First-principles data

Formula & Symmetry & System & Theory & Result \\
\hline
Mn2O6Te & No. 149 & - & r2SCAN+U & mean atomic volume 11.2 Å3/atom \\
CsAgHgO2 & C2/c & no spin & r2SCAN+rVV10 & bulk modulus 33 GPa \\
Mn2SnZr & No. 225 & - & r2SCAN+rVV10 & largest atom-resolved magnetic moment 3.56 μB; magnetization 1.01 T; magnitude of the spin polarisation of the Fermi-level density of states 40 %; lowest energy among non-FM spin configurations, referenced to FM 64 meV per magnetic atom \\
MnSSe & No. 31 & - & DFT-r2SCAN & magnetization M 0.00 μB per atom \\
MoSi6Ti2 & No. 70 & - & DFT-r2SCAN & calculated E_gap 0.00 eV \\
Na2MnOF4 & Immm & - & r2SCAN+U & calculated minimum vertical gap between the valence and conduction bands 2.01 eV \\
thallium hexafluorogermanate & No. 164 & - & DFT-HSE06 & magnetization M 0.00 μB per atom \\
As2CuKMn2 & No. 109 & - & DFT-r2SCAN & magnetization M 0.00 μB per atom \\